Computed values

BEEF-vdW on rev-vdW-DF2 geometries gives an ordered monolayer of the carboxylic acid C9H18O2 (R-COOH → RCOO* + H*, R = octyl, H* on a surface anion) on bare MgO(100) (4.55 molecules per nm², 2 per cell) (remark: not checked against measurements) a ΔE_rxn per molecule (vs uncoated surface + gas, negative if favourable) of -1.82 eV. r2SCAN+rVV10 gives a Br atom (in Br3Ti; bonded to Ti; one of 2 alike) of the adsorbed product of the step O-H* + TiBr4 → O-TiBr3* + HBr on TiO2(001) (anatase, hydroxylated, terminal OH at 4.7 nm⁻²) (adsorbate coverage of 0.78 per nm²) (remark: the real surface's full reconstruction is left out; the product may have lower forms) a bonded Br–Ti distance of 2.38 Å and a Δz above the uppermost heavy atom of the adsorbate-free surface of 1.9 Å. r2SCAN predicts that the polar Pca2₁ phase of Hf0.5Zr0.5O2 with 6.25 cat.% Al and H on 3.12% of anion sites (cell and ions relaxed to zero stress, single Hf15Zr15Al2O62H2 SQS cell) has an average low-frequency dielectric constant at constant strain of 24.0, a low-frequency dielectric constant along [100], the long axis, at constant strain of 19.9, an ε22^S (static) of 25.9 and a κ along the polar axis c (static, fixed strain) of 26.2. DD-r2SCAN predicts that a vacancy–calcium defect pair (VO–CaGa) in monoclinic Ga2O3 (CN(Ga site) = 6 O at 2.00 Å on average, CN(O site) = 3 Ga at 1.87 Å on average, total moment 1 μ_B in the 0 charge state and 0 μ_B in the -1 charge state, using the metastable structure of the 0 charge state) (remark: one charge is never the lowest (negative U); the host also self-traps holes; such values missed their lab check) has an emission FWHM at 0 K for hole capture in charge state -1 of 0.53 eV.